DFT results

We ran BEEF-vdW on PbMoSe<sub>4</sub> (P-1) and found that its average volume per atom is 27.4 Å3/atom.
When Ru<sub>3</sub>AgCu<sub>4</sub> (P2/m) is calculated with PET-OMat-S (machine-learned potential), the average volume per atom is 13.5 Å3/atom.